Calculated properties

At the ωB97M-V/SMD//B3LYP-D4 level, the reaction Ge(GeH₃)(SiH₃)₂-H + F⁻ (Ge-H cleavage, aqueous, SiGe cluster model) (3 additional explicit water molecules, 1 M etchant, direct pathway without adduct formation) (remark: this method missed its lab check; ωB97M-V's barriers for Ge and SiGe are far above those from measured etch rates) shows a ΔE‡_elec(gas) contribution to ΔG‡ (25 °C) of 103.6 kJ mol⁻¹, a solvation contribution to the Gibbs free energy of activation (implicit solvent, 25 °C) of 23.4 kJ mol⁻¹, a ZPE part of the Gibbs barrier (25 °C) of -0.4 kJ mol⁻¹, a thermal enthalpy component of the free energy barrier at 25 °C of 1.3 kJ mol⁻¹ and an entropy term (-TΔS) of the free energy barrier at 25 °C of 53.5 kJ mol⁻¹. According to ωB97M-V/SMD//B3LYP-D4, the aqueous cleavage of the Si-H bond of SiF3-H by HF2⁻ with NH4⁺ (3 further explicit waters, etchant at 1 mol/L, its parts already together, associative path) (remark: this method missed its lab check; rough, as its top isn't a saddle) has a ΔE‡_elec(gas) contribution to ΔG‡ (25 °C) of -3.4 kJ mol⁻¹, a solvation contribution to the Gibbs free energy of activation (implicit solvent, 25 °C) of -14.0 kJ mol⁻¹, a ZPE part of the Gibbs barrier (25 °C) of 4.1 kJ mol⁻¹, a thermal enthalpy component of the free energy barrier at 25 °C of 2.5 kJ mol⁻¹ and an entropy term (-TΔS) of the free energy barrier at 25 °C of 42.6 kJ mol⁻¹.